At the r2SCAN level, Ca4 F4 Se1 Te1 (Cmmm) shows a mean Se–neighbor distance (20 nearest neighbors) of 3.543 Å.